DFT results

C [Fd-3m], Tc on C's site, charge 0, spin 1/2, about D2d symmetry, nucleus: C with 4 C at 1.52 to 1.54 Å, 5.06 Å from the atom with the most spin, mean of 4 alike
functional: HSE06 hybrid DFT
smallest-magnitude principal component of the carbon-13 HFC tensor: 1.66 MHz
¹³C hyperfine tensor eigenvalue with the second-largest absolute value: 1.73 MHz
largest-magnitude principal value of the ¹³C hyperfine tensor: 2.37 MHz
core spin-polarisation contribution to the ¹³C Fermi contact term: -0.07 MHz

3C-carborundum [F-43m, no. 216], platinum replacing silicon, 3C polytype, charge 0, spin 1, about Cs symmetry, nucleus: C with 4 Si at 1.88 to 1.89 Å, 4.76 Å from the atom with the most spin, mean of 4 alike, the lower in isotropic coupling's size of 2 such
functional: HSE06 hybrid DFT
remark: the ground state is unsure
smallest-magnitude principal component of the carbon-13 HFC tensor: 3.45 MHz
¹³C hyperfine tensor eigenvalue with the second-largest absolute value: 3.47 MHz
largest-magnitude principal value of the ¹³C hyperfine tensor: 5.28 MHz
core spin-polarisation contribution to the ¹³C Fermi contact term: -0.45 MHz